Calculated properties

rutile-type chromium(IV) oxide, Fe-for-Cr substitution (Fe<sub>Cr</sub>), x_Fe = 12.5% by r²SCAN => N(E) within ~0.4 eV of E<sub>F</sub> 0.264 states/eV per atom, spin polarisation near the Fermi level 79.37 %, total magnetic moment per cell 15.98 Bohr magnetons, largest local spin magnetic moment μ<sub>spin</sub> 2.205 Bohr magnetons
HfZrSnSe6 (P3m1), As substituting for Se (site 6 of 6), 1 in 24 by PBE+D3(BJ) (remark: doubtful) => total magnetic moment per cell 0.321 Bohr magnetons, largest local spin magnetic moment μ<sub>spin</sub> 0.029 Bohr magnetons
Si<sub>3</sub>As<sub>3</sub>N (P6<sub>3</sub>/m, no. 176), (0001)-oriented surface, thickness t = 9.6 Å by r²SCAN => ionization potential (IP) 5.44 eV
TiW<sub>2</sub>HfSi<sub>4</sub> (Pmm2, no. 25), neutral Ti on the W site (Ti<sub>W</sub>) (site 1 of 2), supercell size: 32 atoms by rSCAN => N(E) within ~0.4 eV of E<sub>F</sub> 0.472 states/eV per atom